DFT results

| Crystal | Case | Method | Remark | Result |
|---|---|---|---|---|
| corundum (aluminum(III) oxide) | nearest-neighbor Zn(Al)–Ge(Al) pair, charge -1, spin 1/2, about C3 symmetry, nucleus: O with 3 Al at 1.82 to 1.93 Å and 1 Ge at 2.07 Å, 2.07 Å from the atom with the most spin, mean of 3 alike | DD-PBE0 on HSE06 geometries | this charge is never the stable one | isotropic hyperfine parameter a for ¹⁷O -136 MHz; ¹⁷O anisotropic HFCC A_aniso (A∥ = A_iso + 2A_aniso) -19.2 MHz; electric quadrupole interaction constant eQV_zz/h of O-17 2.42 MHz; atomic spin population (Voronoi partitioning) 0.118 electrons |
| m-zirconium(IV) oxide | nearest-neighbor La(Zr)–Ge(Zr) pair, charge 0, spin 1/2, about C1 symmetry, nucleus: O with 1 Ge at 1.87 Å, 1 O at 2.15 Å, 1 Zr at 2.17 Å and 1 La at 2.52 Å, 2.15 Å from the atom with the most spin | HSE | a lower, rearranged state exists | isotropic hyperfine parameter a for ¹⁷O -63.0 MHz; ¹⁷O anisotropic HFCC A_aniso (A∥ = A_iso + 2A_aniso) -67.0 MHz; electric quadrupole interaction constant eQV_zz/h of O-17 7.25 MHz; electric field gradient asymmetry parameter 0.34; atomic spin population (Voronoi partitioning) 0.409 electrons; s contribution to the site's PAW-sphere spin magnetisation 0.010 electrons |
| baddeleyite-type hafnium(IV) oxide | nearest-neighbor Ta(Hf)–N(O) pair, charge +1, spin 1/2, on the O site with 3 Hf at a mean 2.08 Å, about C1 symmetry, nucleus: O with 3 Hf at 2.05 to 2.13 Å, 2.79 Å from the atom with the most spin | DD-PBE0 on HSE06 geometries | this charge is never the stable one | isotropic hyperfine parameter a for ¹⁷O -6.26 MHz; ¹⁷O anisotropic HFCC A_aniso (A∥ = A_iso + 2A_aniso) -4.33 MHz; atomic spin population (Voronoi partitioning) 0.025 electrons |